Calculated properties

Compound, Space group, System, Functional, Remark, Result
tetragonal yttrium gallium aluminum nitride YGaAl6N8, P-42m, "neutral gallium-on-aluminum antisite (site 1 of 3), 32-atom simulation cell", DFT-HSE06, -, calculated maximum gap around the Fermi energy 3.982 eV; calculated energy gap between occupied and unoccupied states 3.982 eV
La2Zn7Ga, P-4m2, -, DFT-r2SCAN, -, lattice parameter a 4.343 angstrom; lattice constant c 10.28 angstrom
tetragonal ordered Zr0.2Ti0.8 (110) surface, I4/m, 13.9 Å thick layer, MS-B86bl, -, work function φ 3.32 eV
Co2PdNi4, R3m, "(11-20) surface, 3.8 Å film", DFT-PBEsol, -, work function φ 4.65 eV
rhombohedral intermetallic Ca2RuZn3, R-3m, "neutral calcium-on-ruthenium antisite, 24 atoms per supercell, pure elements as reference", SevenNet-0 (machine-learned potential), -, E_form 0.61 eV
BaGaAlS4, P4/nbm, -, DFT-r2SCAN, -, K0 35 GPa
trigonal intermetallic AuAg8In3, P3m1, "neutral indium-on-gold antisite, 48-atom simulation cell", DFT-HSE06, doubtful, D(E) averaged from about 0.4 eV below to about 0.4 eV above EF 0.209 states/eV per atom
monoclinic Sn3Ge4Se2Te5, Cm, -, DFT-PBEsol, -, E_f -0.21 eV per atom
monoclinic intermetallic Pd6SnBi2, Cm, "gallium dopant on a tin site, 1-in-4 replacement", BEEF-vdW, doubtful: it includes the strain energy of another functional's geometry, substitution energy 0.16 eV
ilmenite-type ZnGeO3, R-3, "platinum dopant on a zinc site, 1-in-8 replacement", DFT-r2SCAN, -, substitution energy 4.98 eV
trigonal barium chromium oxide Ba5Cr5O14, P-3m1, "molybdenum dopant on a chromium site (site 3 of 3), 1-in-5 replacement", LDA+U, not the ground state, highest spin moment of any atom 2.895 μ_B
monoclinic intermetallic Zr2Co2Zn, C2/m, -, WC, -, D(E) averaged from about 0.4 eV below to about 0.4 eV above EF 0.905 states/eV per atom
tetragonal vanadium cobalt nickel silicide V2CoNi2Si4 (100) surface, I4mm, 5.7 Å thick layer, DFT-HSE06, -, D(E) averaged from about 0.2 eV below to about 0.2 eV above EF 0.287 states/eV per atom
trigonal intermetallic IrCo4Pt (10-10) surface, P-3m1, 11.3 Å thick layer, DFT-r2SCAN, -, surface energy per unit area 2.24 J/m2
rhombohedral lead zirconium oxide PbZrO3, R-3c, -, SCAN, -, median ħω of optical transitions 6.401 eV
hexagonal intermetallic Ca3PtGa3Sn2 (10-10) surface, P-62m, 12.5 Å thick layer, r2SCAN+SOC, doubtful: it includes the strain energy of another functional's geometry, surface energy per unit area 0.79 J/m2